* bare Ni(111), ordered monolayer of the carboxylic acid C13H23F3O2 (R-COOH → RCOO* + ½ H2, R = 12,12,12-trifluorododecyl), 3.85 molecules per nm², 1 per cell: r2SCAN+rVV10 on rev-vdW-DF2 geometries (remark: not checked against measurements; uncertain by about 0.2 μB) change in the ferromagnetic slab's spin moment on coating 0.2 μB per molecule
* splitting of H2* into 2 H* on CoSi(100) terminated by both Co and Si, with H precoverage of 17.9 per nm², 1.17 nm² cell: optB88-vdW//rev-vdW-DF2 (remark: the same calculation in rev-vdW-DF2 missed its lab check on clean surfaces' barriers; getting through the layer probably has a higher barrier) activation barrier from the adsorbed reactant 0.24 eV, reverse activation barrier from the separately adsorbed products 0.11 eV, energy of the transition state relative to the gas-phase reactant 0.16 eV
* Ge(111) with a monolayer of H (one on each outermost Ge atom), etch step (*Ge)SiH3 + HF(g) → *GeH + SiH3F(g) (HF breaking the last Si-Ge back bond), 1.25 nm² cell: HSE06-D3(BJ)//r2SCAN+rVV10 (remark: r2SCAN+rVV10 missed its lab check on barriers) activation barrier (from the adsorbed state) 1.59 eV, transition-state energy (relative to the separated reactants) 1.45 eV, reverse barrier (from the adsorbed products) 2.21 eV
* a-InGaZnO4 (low density, 5.24 g/cc), Ga atom (bonded to 4 O; 2.89 Å from the defect) at interstitial H (charge +1; as a hydroxyl; nearest metals Zn at 2.4 Å, Zn at 2.4 Å, Zn at 2.7 Å, In at 2.8 Å and Ga at 2.9 Å): r2SCAN meta-GGA (remark: such values missed their lab check; a learned potential made the glass; includes a lasting rearrangement of the glass) quadrupole coupling C_Q of ⁷¹Ga 17.5 MHz, field-gradient asymmetry η 0.56
* AlH(CH3)2I adsorbed on the Al/Cu-terminated (101) surface of θ-CuAl2: rev-vdW-DF2 (remark: a bond is so stretched that an adsorbate may be little more than its pieces; some starts fell apart, so it may be short-lived) net Bader charge on the adsorbate -0.59 e, work function change on adsorption (one adsorbate per 1.41 nm²) -0.10 eV, highest harmonic wavenumber of the adsorbate 3003 cm-1
* bare Pt(111) slab, O atom (in O2; bonded to O, and to 2 Pt of the surface) of reacted O3 (split into O2 (on Pt) and O (on Pt)), coverage 0.94 per nm²: r2SCAN+rVV10 (remark: other products may be lower) bond length O-O 1.39 Å, shortest bond length O-Pt (to the surface) 2.12 Å, longest bond length O-Pt (to the surface) 2.14 Å, height above the adsorbate-free surface's top heavy atom 1.6 Å
* intermediate species in the vapor-phase ligand exchange of ReF6 with Al(CH3)2Cl producing ReClF5 and Al(CH3)2F, doublet, with both the old and the new bonds: ωB97X-D3(BJ) Re-F distance (bond that the reaction breaks) 2.07 Å, Re-F Mayer bond order (bond that the reaction breaks) 0.47, Al-Cl distance (bond that the reaction breaks) 2.30 Å, Al-Cl Mayer bond order (bond that the reaction breaks) 0.57, Re-Cl distance (bond that the reaction forms) 2.50 Å, Re-Cl Mayer bond order (bond that the reaction forms) 0.66
* a 3-atom Mn cluster on Si(100)-(2×1), with one H on each dimer atom, lowest form found, including any reaction with the surface: DFT (PBEsol) (remark: the same calculation in r2SCAN+rVV10 missed its lab check; an atom lies within the surface; includes the cost of raising sunken adatoms to the surface; it reacts with the surface, and a lower structure may well be missing) binding energy per atom against isolated adatoms (positive if bound) 0.15 eV
* HCOO adsorbed on Mo(110) precovered with 1.8 CH2CHCHCH2 per nm², 1.12 nm² cell: rev-vdW-DF2 (remark: the layer has a lower arrangement that the search missed) net Bader charge on the adsorbate -1.33 e, work function change on adsorption -0.05 eV, highest harmonic wavenumber of the adsorbate 2992 cm-1
* a-Ga-Zn-O (cation ratio Ga:Zn = 5:1), Ga atom (with a share of the trapped electrons; neighbours O at 1.85, 1.90 and 1.94 Å; nearest metal Ga at 2.41 Å; 1.57 Å from the defect) at an O vacancy (charge 0; the missing O was bonded to 2 Ga and 1 Zn; nearest metals Ga at 1.4 Å, Ga at 1.6 Å, Zn at 2.3 Å, Ga at 2.8 Å and Ga at 3.2 Å): HSE06 ΔSCF on r2SCAN geometries (remark: not checked against measurements; a learned potential made the glass) core-level Ga 2p binding-energy shift (relative to its element's mean in the defect-free film) -0.45 eV
* wurtzite ZnO(0001) with a bridging hydroxyl coverage of 5.6 OH/nm², reaction OH* + EtOH → OEt* + H2O (surface group's replacement), 1.08 nm² cell: r2SCAN+rVV10 (remark: the polar slab has an unscreened field; the product isn't quite the equation's) zero-point correction to the reaction energy (from the separated reactants to the separated products) -0.08 eV
* GaAs (F-43m) with Y on 3.12% of the Ga sites (6.9×10²⁰ cm⁻³), periodic array of neutral dopants, at the undoped r2SCAN lattice, no spin-orbit coupling: LAK on r2SCAN geometries (remark: not checked against measurements) band velocity relative to the undoped band's (corrected for the array's band folding, conduction band, at the level that one electron per dopant would reach) 0.95, spectral weight kept by the unfolded band (conduction band, at the level that one electron per dopant would reach) 89 %, share of the band on Y (conduction band, at the level that one electron per dopant would reach) 2.0 %, share of the band on the replaced atom before doping (conduction band, at the level that one electron per dopant would reach) 1.9 %